Calculations on Na substituting for Rb (8-fold site) in Rb4CdCl6 (R-3c) (1 in 16) with r²SCAN yield an energy of substitution of 0.85 eV.
Calculations on Bi substituting for Zn (site 3 of 4) in BeZn4Te5 (R3m) (on 1 of 16 sublattice sites) with r2SCAN+D3(BJ) yield an energy of substitution of 3.08 eV.
Calculations on Cu substituting for Ru in SrRu2SiP (I4mm) (1 in 10) with r²SCAN (remark: doubtful: it includes the strain energy of another functional's geometry) yield an energy of substitution of 1.24 eV.
With PET-OMAD-S (machine-learned potential), we obtain for Ga substituting for Pt in a sheet of PtSe2 (platinum diselenide) (on 1 of 12 sublattice sites) an energy of substitution of -0.08 eV.
Calculations on Sb substituting for S in RhSnS (P-1) (on 1 of 12 sublattice sites) with PET-MAD-S 1.6 (machine-learned potential) yield an energy of substitution of 0.84 eV.
Calculations on N substituting for C (site 3 of 4) in TaSi3C4 (P3m1) (on 1 of 16 sublattice sites) with TPSS (remark: doubtful: it includes the strain energy of another functional's geometry) yield an energy of substitution of -0.72 eV.
With r2SCAN+SOC, we obtain for Au substituting for Ag in Ca3Ag3As2Sb (P31m) (on 1 of 18 sublattice sites) (remark: doubtful: it includes the strain energy of another functional's geometry) an energy of substitution of -0.12 eV.
With PET-OMat-S (machine-learned potential), we obtain for Co substituting for Ni in Ti2Ni2Al (P4/mbm) (1 in 12) an energy of substitution of 0.15 eV.
With GGA-PBEsol, we obtain for Pb substituting for As in HfTiAsP (P-3m1) (1 in 8) an energy of substitution of 2.42 eV.
With r²SCAN, we obtain for Y substituting for Sc in ScRh3B4 (P63/m) (on 1 of 4 sublattice sites) an energy of substitution of 0.81 eV.
Calculations on F substituting for N (next to 4 Hf, 1 Nb and 1 Zr) in HfZr3NbN5 (I4mm) (1 in 25) with r2SCAN+D3(BJ)+SOC (remark: doubtful: it includes the strain energy of another functional's geometry) yield an energy of substitution of 0.18 eV.
Calculations on Ge substituting for Si in Ti2RhSi2 (P4/mbm) (on 1 of 12 sublattice sites) with HSE yield an energy of substitution of 0.61 eV.